Within r²SCAN, orthorhombic LaNi₂Sn [Pnma] is found to have an unscreened Drude plasma frequency ħω_p of 2.11 eV, a minimum unscreened ħω_p over polarizations of 1.64 eV, a ħω of the lowest plasmon of 12.91 eV, a −Re(ε)/Im(ε) at a wavelength of 633 nm of 0.01, a solar absorptance αs (opaque) of 45 % and a visible light transmittance of a 10 nm film of 24 %.

Within r2SCAN+rVV10, tetragonal In₄GaI₅ [I4/m] is found to have an indium electric field gradient (Vzz) of 0.68 ×10²¹ V/m², an electric field gradient asymmetry η at the indium nucleus of 0.64, a magnitude of the In quadrupole coupling constant of 12.7 MHz, a highest In NQR frequency of 2.05 MHz, a gallium electric field gradient (Vzz) of 1.75 ×10²¹ V/m² and an electric field gradient asymmetry η at the gallium nucleus of 0.00.

Within r²SCAN, TaFeCoGa [F-43m] is found to have an incompressibility of 195 GPa.

Within r2SCAN+rVV10, rhombohedral Ti₄SnTe₈ [R3̄m] is found to have a bare plasma frequency ωpl of 1.47 eV, an rms band velocity at the Fermi level of 2.09 ×10⁵ m/s, a ρ0λ product of 57.1 ×10⁻¹⁶ Ω m², a smallest principal plasma frequency of 0.65 eV, a maximum plasma frequency of 1.74 eV and a ρ × λ (best axis) of 41.7 ×10⁻¹⁶ Ω m².

orthorhombic Ba₄MgGe₂N₆ [Fddd] was studied in r2SCAN shifted to the HSE06 gap, where its direct absorption edge (α = 1 μm⁻¹) equals 3.03 eV, its computed absorption onset relative to the band gap equals 0.20 eV, its direct absorption edge (α = 10 μm⁻¹) equals 3.50 eV, its direct contribution to the absorption coefficient at 589 nm equals 0.00 per μm and its photovoltaic efficiency limit of a 0.5 μm film from direct optical transitions equals 4.2 %.

trigonal BaZnSnF₆ [P3] was studied in r²SCAN, where its number of 5p electrons per tin atom in filled states equals 0.8, its Sn 5p-band center vs. VBM (occupied states) equals -3.58 eV, its number of 2p electrons per fluorine atom in filled states equals 5.7 and its F 2p-band center vs. VBM (occupied states) equals -3.53 eV.

Sn(AsO4)(OH) [P-1] was studied in r²SCAN, where its average Bader volume of Sn equals 9.7 Å³, its average Bader volume of H equals 2.0 Å³, its average Bader volume of As equals 7.5 Å³ and its average Bader volume of O equals 16.0 Å³.

Within r2SCAN+rVV10, orthorhombic CsK₂InBi₂ [Ibam] is found to have a cesium electric field gradient (Vzz) of -12.6 ×10²¹ V/m², an electric field gradient asymmetry η at the cesium nucleus of 0.02, a magnitude of the Cs quadrupole coupling constant of 1.05 MHz, a highest Cs NQR frequency of 0.225 MHz, a potassium electric field gradient (Vzz) of -2.17 ×10²¹ V/m² and an electric field gradient asymmetry η at the potassium nucleus of 0.26.

orthorhombic Sc₃AsO₇ [C222₁] was studied in r²SCAN, where its bulk modulus under hydrostatic loading equals 184 GPa.

Within r²SCAN, tetragonal aluminum fluoride [P4/nmm] is found to have an elastic tensor component C11 of 233 GPa, an elastic tensor component C12 of 58.5 GPa, an elastic tensor component C13 of 62.7 GPa, an elastic tensor component C33 of 224 GPa, an elastic tensor component C44 of 73.0 GPa and an elastic tensor component C66 of 74.6 GPa.

Within r2SCAN+rVV10, FrHgI3 [C2/m] is found to have a number of 5d electrons per mercury atom in filled states of 10, a Hg 5d-band center vs. VBM (occupied states) of -6.17 eV, a number of 5p electrons per iodine atom in filled states of 5.5 and an I 5p-band center vs. VBM (occupied states) of -1.29 eV.

Within r²SCAN, CrNiRhIr [Pmm2] is found to have a number of 5d electrons per iridium atom in filled states of 7.9 and a centroid of the occupied Ir 5d PDOS (EF = 0) of -3.51 eV.